Pt (space group Fm-3m), adsorbed atomic S on the (111) surface, unreconstructed, with the B step (close-packed, with a triangular microfacet), on the vicinal (332) surface with terraces 12.8 Å wide, one S per 8.3 Å of step, with S in the terrace's middle, in an hcp hollow, bonded to 3 Pt of the terrace by GGA-PBEsol => height h above the ideal (unrelaxed) terrace 1.62 Å, nearest S–Pt separation 2.25 Å
molybdenum (space group Im-3m), solute element Ag at the (110)-oriented free surface, (5 4 -1) vicinal slab, no reconstruction, steps ∥ [1-11], terraces 11.5 Å across, 1 Ag/8.1 Å of step, Ag-for-Mo substitution in the surface layer at mid-terrace by GGA-PBEsol => height h above the ideal (unrelaxed) terrace 0.25 Å, nearest Ag–Mo separation 2.82 Å
copper (space group Fm-3m), solute element W at the (111)-oriented free surface, (557) vicinal, no reconstruction, ⟨110⟩/{100} steps, terrace width 12.4 Å, W terrace adatom (hcp hollow), W–W separation 7.6 Å along the step direction by GGA-PBEsol => height h above the ideal (unrelaxed) terrace 1.80 Å, nearest W–Cu separation 2.41 Å
ruthenium (space group P63/mmc), solute element Al at the (0001)-oriented free surface, Al substituting for a mid-terrace surface Ru atom, one per 8.1 Å of step, close-packed A step (square microfacet), unreconstructed vicinal (01-19) surface, alternating A and B steps, mean terrace width 10.5 Å by GGA-PBEsol => height h above the ideal (unrelaxed) terrace 0.08 Å, nearest Al–Ru separation 2.70 Å
palladium (space group Fm-3m), solute element Cd at the (111)-oriented free surface, unreconstructed vicinal (332), close-packed B-type steps (triangular microfacet), terrace width 12.7 Å, one Cd per 8.2 Å of step length, Cd adatom at an hcp terrace site by GGA-PBEsol => height h above the ideal (unrelaxed) terrace 2.14 Å, nearest Cd–Pd separation 2.67 Å